r2SCANh run on NaNb3O8 (P21/m) finished: calculated Eg = 3.65 eV
r2SCAN+rVV10 run on KAl5Sb4Te2 (I-4m2) finished: V/N = 30.5 Å³/atom
r2SCAN meta-GGA run on Co3Ge2 (R-3m), (02-21) surface finished: workfunction = 4.61 eV
r2SCAN meta-GGA run on Ti8Al4CN3 (P-3m1) finished: mass per unit volume = 4.27 g/cm^3, energy above the convex hull of competing phases = 3 meV per atom, cohesive energy of the solid = 5.77 eV/atom, N(EF) = 0.45 per eV per atom